Calculated properties

cubic O$_3$Y$_2$ [No. 206], N$_{\mathrm{O}}$–N$_{\mathrm{O}}$ center, charge +2, spin 1, about C2 symmetry, nucleus: Y with 4 O at 2.18 to 2.21 Å and 2 N at 2.36 Å, 2.36 Å from the atom with the most spin | r²SCAN on HSE06 geometries (remark: the isotropic part lacks core polarization) | isotropic HFCC of ⁸⁹Y: 8.12 MHz | anisotropic ⁸⁹Y hyperfine parameter b (A∥ = a + 2b): -3.32 MHz